Simulation summary

## HfO4Zr (Pc), F_O–La_Zr pair, polar orthorhombic phase, Hf and Zr in alternate (001) planes, charge -1, spin 1/2, on the O site with 1 Hf and 2 Zr at a mean 2.11 Å, about C1 symmetry, nucleus: Zr with 7 O at 2.07 to 2.22 Å, 3.3 Å from the atom with the most spin
PBEsol on HSE06 geometries results
remark: hardly checked against measurements for such a metal; this charge is never the stable one; the orbital term is left out, and may be large; the isotropic part lacks core polarization
axial ⁹¹Zr hyperfine coupling b (A∥ = a + 2b): -4.66 MHz

## α-cristobalite SiO2(101) with 4.9 single silanols per nm², Si atom (in C3H9O4Si; bonded to 2 O and C, and to O of the surface) of the adsorbed product of the step O-SiMe2(OMe)* + O3 → O-SiMe(OMe)(OOOMe)* (earlier: SiMe2(OMe)2 binds at O-H and loses OMe as MeOH), coverage 0.61 per nm²
r2SCAN+rVV10 results
remark: the product may have lower forms
shortest bond length Si-O: 1.64 Å
longest bond length Si-O: 1.68 Å
bond length Si-C: 1.84 Å
bond length Si-O (to the surface): 1.60 Å
height above the adsorbate-free surface's top heavy atom: 1.6 Å

## magnesium at a Σ = 27 (115)[1-10] symmetrical tilt boundary in an fcc copper bicrystal, solute on the Cu site 0.3 Å away from the interface plane, boundary area of 1.00 nm² per solute atom
DFT (r2SCAN) results
remark: this method missed its lab check
segregation energy from a substitutional site in bulk Cu (negative if bound): -0.03 eV

## the aqueous cleavage of the Si-H bond of SiH2(NH2)-H (a cluster model of hydrogen-rich nitride or polysilazane) by F⁻, 3 further explicit waters, etchant at 1 mol/L, associative path
ωB97M-V/SMD//B3LYP-D4 results
remark: this method missed its lab check
Gibbs energy of the third intermediate relative to the separated reactants (adduct, 25 °C): 26.9 kJ/mol
Gibbs energy of the fourth transition state relative to the separated reactants (Si-H breaks, 25 °C): 63.8 kJ/mol
Gibbs energy of the fourth intermediate relative to the separated reactants (with the bond broken and a new group on the center, 25 °C): 33.7 kJ/mol
Gibbs energy of the fifth transition state relative to the separated reactants (2 H transfers, 25 °C): 41.7 kJ/mol
Gibbs energy of the product complex relative to the separated reactants (25 °C): -57.3 kJ/mol

## gaseous CH2Br, name: bromomethyl radical
binary-encounter-Bethe (BEB) theory on G0W0 levels//ωB97X-D3(BJ) results
remark: not checked against measurements
electron-impact ionization rate coefficient (Maxwellian electrons, kT = 2 eV): 2.6e-16 m³/s
electron-impact ionization rate coefficient (Maxwellian electrons, kT = 3 eV): 1.9e-15 m³/s
electron-impact ionization rate coefficient (Maxwellian electrons, kT = 5 eV): 1.2e-14 m³/s
electron-impact ionization rate coefficient (Maxwellian electrons, kT = 10 eV): 5.5e-14 m³/s

## the reaction (CH3)2NNH2* → N(CH3)2* + NH2* on Ir(111) precovered with 2.5 Me-amd per nm², 1.61 nm² cell, Me-amd: N,N'-dimethylacetamidinate
optB88-vdW//rev-vdW-DF2 results
remark: the same calculation in rev-vdW-DF2 missed its lab check on clean surfaces' barriers; the clean surface's cell may differ in width
energy of the transition state less that on the clean surface, both relative to the gas: 0.76 eV

## splitting of CH2OH* into CH2* + OH* on the mixed aluminum/ruthenium-terminated RuAl(110) surface
r2SCAN+rVV10//rev-vdW-DF2 results
remark: not checked against measurements; the slab's lower magnetic state isn't used
reaction energy (each species adsorbed separately): -1.14 eV

## 2×1-reconstructed (100) face of silicon with one hydrogen atom chemisorbed on every dimer atom, band of the C-C stretch of CH3 bonded to C (mixed with the N-C stretch of CH2 bonded to C and N; Si-N stretch of N bonded to two C and Si; the lower in wavenumber of 2 such; one mode per cell) at the reacting site after the step Si-H* + Hf(NEtMe)4 → Si-NEtMe* + HfH(NEtMe)3, A_cell = 1.2 nm²
r2SCAN+rVV10 results
remark: the product may have lower forms
harmonic wavenumber: 918 cm-1
harmonic wavenumber with D in place of H: 764 cm-1

## gas-phase abstraction Co(tmeda)Cl2 + NH2 → Co(CH3N(CH2)CH2CH2N(CH3)CH3)Cl2 + NH3, tmeda: tetramethylethylenediamine
PBE0-D3(BJ)//ωB97X-D3(BJ) results
remark: the same calculation in ωB97M-V missed its lab check on activation energies
activation enthalpy at 298 K (from separated reactants, triplet path): 51.9 kJ/mol

## β-Ga2O3 (C2/m), Mg on Ga's site next to S on O's site, in its lowest form at each charge
DFT (r2SCAN) results
remark: not checked against measurements
relaxation volume (charge +3, Fermi level at the valence band top): 16.8 Å³
relaxation volume (charge +3, Fermi level at the conduction band bottom): 38.4 Å³
slope of the formation energy with tensile biaxial strain in the (001) plane (charge +3, Fermi level at the valence band top): -101 meV/%
slope of the formation energy with tensile strain under uniaxial stress along [100] (charge +3, Fermi level at the valence band top): 24 meV/%

## Cl at the [1-10]-tilt Σ3 (111) symmetric grain boundary in bcc W, interstitial, 1.44 solute atoms/nm²
DFT (r2SCAN) results
shortest Cl-W distance: 2.28 Å
Bader charge of the Cl solute: -1.01 e
expansion normal to the boundary, relative to the clean one: 0.13 Å

## the reaction RhO(EtCp)* → RhO* + (EtCp)* on Rh(100)
optB88-vdW//rev-vdW-DF2 results
remark: this method puts whole depositions too far uphill; a bond is so stretched that an adsorbate may be little more than its pieces
reaction energy (each species adsorbed separately): -0.27 eV

## SiH3N(CH3)2 adsorbate on CoSi2(111) (Si termination) precovered with diisopropylacetamidinate at 1.3 nm⁻², 1.49 nm² cell, iPr-amd: N,N'-diisopropylacetamidinate
optB88-vdW//rev-vdW-DF2 results
remark: the same calculation in rev-vdW-DF2 missed its lab check on clean surfaces; it may split as it lands; the clean surface's cell may differ in width
change in adsorption energy from the clean surface (positive if weaker): 0.68 eV

## amorphous indium gallium zinc oxide with an atomic ratio of In:Ga:Zn = 3:1:1, In atom (bonded to 5 O; 3.26 Å from the defect) at an O vacancy with one H 2.7 Å away (charge -1; as H on metal; the missing O was bonded to 2 In and 1 Ga; the metals nearest to the vacant site are In at 1.5 Å, Ga at 1.7 Å, In at 2.9 Å, Zn at 3.2 Å and In at 3.3 Å)
DFT (r2SCAN) results
remark: not checked against measurements; a learned potential made the glass; metals trap two of the electrons, and in HSE06 such forms are almost never as stable as charge +1; includes a lasting rearrangement of the glass; without the cell's charged background, about 0.2 eV higher per unit of positive charge; with the core hole its sign may differ
initial-state In 1s binding-energy shift (relative to its element's mean in the defect-free film): -0.01 eV
initial-state In 1s binding-energy shift (relative to the same atom without the defect): -0.16 eV

## elementary step CHCHCHCCH* → CHCHCCH* + CH* on the (010) surface of NiSi
non-spin-polarized r2SCAN+rVV10//rev-vdW-DF2 results
remark: the same calculation in rev-vdW-DF2 missed its lab check; these minima needn't be the lowest
forward barrier from the local minimum just before the transition state: 0.771 eV
reverse barrier from the local minimum just after the transition state: 0.835 eV

## amorphous indium gallium zinc oxide with an atomic ratio of In:Ga:Zn = 3:2:1, In atom (bonded to 4 O at 2.07 to 2.11 Å), defect-free quenched configuration #5
HSE06 on r2SCAN geometries results
remark: such values missed their lab check, which had only other elements; a learned potential made the glass
quadrupole coupling C_Q of ¹¹⁵In: -292 MHz

## amorphous HfO2 with a surface OH concentration of 6.7 per nm², reaction O-AlMe2* + H2O → O-AlMe(OH)* + CH4 (co-reactant's ligand exchange; following O-H* + AlMe3 → O-AlMe2* + CH4; the grafted Al is bonded to one O and one OH of the surface), lateral cell area of 1.19 nm²
RPBE//r2SCAN+rVV10 results
remark: not checked against measurements; one patch of a glass that a learned potential made; other bonds change too
reaction energy (from the separated reactants to the separated products): -0.82 eV
reaction energy (from the separated reactants to the adsorbed products, before desorption): -0.73 eV
desorption energy of the gaseous product: -0.09 eV

## β-Si3N4(0001) (NH2: 6.0 nm⁻², NH: 6.0 nm⁻²), band of the twist of NH2 bonded to two Si (mixed with the Mo-N stretch of N bonded to Mo and Si; one mode per cell) at the reacting site after the step N-MoF5* + NH3 → N-MoF4(NH2)* + HF (earlier: MoF6 binds at N-H and loses F as HF; one surface proton had also moved), A_cell = 1.5 nm²
DFT (PBEsol) results
remark: not checked against measurements; the product may have lower forms
infrared intensity (per cell, field normal to the surface): 24 km/mol

## OH adsorbate on NiAl(100), Al-terminated
optB88-vdW//rev-vdW-DF2 results
remark: the same calculation in rev-vdW-DF2 missed its lab check
formation energy (against H2O(g) and H2(g)): -1.99 eV

## anatase TiO2 supercell of 16 formula units with 1 Zn substituting for Ti and 2 F for O, minimum-energy configuration among those examined, no residual stress, sp. gr. P-4m2, anatase parent-cell axes (a ≤ b)
DFT-LDA results
remark: not checked against measurements
lattice constant a: 3.754 Å
lattice constant b: 3.754 Å
lattice constant c: 9.468 Å
volume per formula unit: 33.36 Å³

## the aqueous equilibrium [Sn(C3H4N2)(H2O)3]²⁺ + C3H4N2 ⇌ [Sn(C3H4N2)2(H2O)2]²⁺ + H2O, ligand, in any protonation state: imidazole
PBE0-D3(BJ)/SMD//B3LYP-D4 with no outer waters results
remark: the same calculation in ωB97M-V/SMD missed its lab check; the method's mean absolute error on like measurements is 10.0 log units
log10 of the binding constant at 25 °C: 4.0

## SiTi (Pnma), migration of the antimony interstitial, b < c < a
DFT (r2SCAN) results
Bader charge of Sb (in the lowest state): -1.13 e
magnetic moment of Sb (in the lowest state): 0 μB
relaxation volume (in the lowest state): 28.2 Å³
shortest Sb-Si distance (in the lowest state): 2.60 Å
shortest Sb-Ti distance (in the lowest state): 2.63 Å

## 4H-SiC(0001) with one Si–OH bond at every outermost Si atom, band of the bend of OH bonded to Si (mixed with the Si-O stretch of OH bonded to Si; the lower in wavenumber of 2 such; one mode per cell) at the reacting site after the step O-H* + SiMe3(NMe2) → O-SiMe3* + HNMe2, A_cell = 1.0 nm²
rev-vdW-DF2 results
remark: not checked against measurements; an idealized termination; the product may have lower forms
infrared intensity (per cell, field normal to the surface): 16 km/mol

## O(2×2)/Ru(0001) surface with hcp-site O at 1/4 ML coverage, F atom (bonded to C, and to Ru of the surface) of intact adsorbed CH3F, surface coverage 0.99 nm⁻²
PBEsol ΔSCF on r2SCAN+rVV10 geometries results
remark: its lab check passed, but had no case like this
core-level F 1s binding energy (from the Fermi level, calibrated to one measured line): 686.41 eV